First-principles data

Task: estimate the HSE06-D3(BJ)//r2SCAN+rVV10 result for the etch step (*O)3Si(OSi(CH3)3) + HF(g) + HF(g) → (*O)2SiF(OSi(CH3)3) + *OH + HF(g) (HF breaking the Si-O back bond, with a second HF as the proton's relay) on amorphous SiO2 with 2.1 OSiMe3 and 2.1 OH per nm² (at the Si that starts bonded to O at 1.60, O at 1.60, O at 1.66 and O at 1.66 Å, whose 1.66 Å bond breaks, 1.45 nm² cell) (remark: not checked against measurements; a better way to the gas may need less; one patch of a glass that a learned potential made; one site of one small amorphous model; the reference surface relaxed to a lower form).
Answer: desorption energy E_des of the volatile product 0.51 eV

Q: What does ωB97M-V//r2SCAN+rVV10 give for the ligand transfer Cl* + Sn(acac)2 → acac* + SnCl(acac), which hands acac to a top Zn atom (originally bonded to 4 Cl) on δ-ZnCl2(100) (1.82 nm² cell) (remark: not checked against measurements; includes a rearrangement after desorption; the product has a lower form)?
A: The ΔE_des of the gaseous product is 0.02 eV.

Task: estimate the rev-vdW-DF2//r2SCAN+rVV10 result for the etch step (*Si)2SnF2 → the surface without it + SnF2(g) (SnF2 leaving; once the site has reacted with 1 F2; Sn in place of the reacting Si atom) on (2×1) Si(100) with one fluorine atom chemisorbed on each atom of the surface dimers (simulation cell of 1.18 nm²) (remark: r2SCAN+rVV10 missed its lab check on desorption; the product is barely a minimum).
Answer: desorption energy E_des of the volatile product 0.74 eV

Q: What does r2SCAN+rVV10 give for the reaction N-H* + N-Si(NH2)3* → (N)2Si(NH2)2* + NH3 (condensation; following N-H* + SiCl4 → N-SiCl3* + HCl and then N-SiCl3* + NH3 → N-SiCl2(NH2)* + HCl and then N-SiCl2(NH2)* + NH3 → N-SiCl(NH2)2* + HCl and then N-SiCl(NH2)2* + NH3 → N-Si(NH2)3* + HCl; the grafted Si is bonded to one NH of the surface) on β-Si₃N₄(0001) functionalized with 6.0 NH₂ and 6.0 NH per square nanometer (in-plane supercell area of 1.50 nm²) (remark: not checked against measurements; includes a rearrangement after desorption; the by-product is still bonded)?
A: The volatile by-product desorption energy is -1.14 eV.